DFT results

Cu2HgSnTe0.4S3.6 (space group I-42m), random alloy / r2SCAN+rVV10 / cell volume per atom: 21.8 Å³ per atom